Simulation summary

Task: estimate the r2SCAN+rVV10 result for RuAl2 (001)/InP (111)B.
Answer: separation work 2.14 J/m², closest atomic contact across the interface 2.39 angstrom and interface dipole -0.892 eV

Q: What does r2SCAN+rVV10 give for Pm-3n Mo3Si(110) on Pm-3m NdCd(110)?
A: The separation work is 2.93 J/m², the closest atomic contact across the interface is 2.76 angstrom and the contact potential difference Φ(Mo3Si) − Φ(NdCd) is 0.710 eV.

Task: estimate the r2SCAN+rVV10 result for Mg (0001)/SrN2O6 (111) (remark: this method failed a lab check: work of separation).
Answer: separation work 4.99 J/m²

Q: What does r2SCAN+rVV10 give for Cu2GeS3 (010)/cubic GeTe (110)?
A: The separation work is 0.418 J/m², the closest atomic contact across the interface is 2.44 angstrom and the interface dipole is 0.249 eV.